Computed values

compound, symmetry, theory, cell parameter a [angstrom], lattice parameter b [angstrom], lattice parameter c [angstrom], volumetric mass density [g/cm^3], average distance from each atom to its closest neighbor [angstrom], angle between the a and c axes of the conventional cell [degrees]
monoclinic ordered PtGe0.25Si0.75, Pm, DFT-PBEsol, 5.628, 3.623, 5.971, 12.78, 2.431, 90.17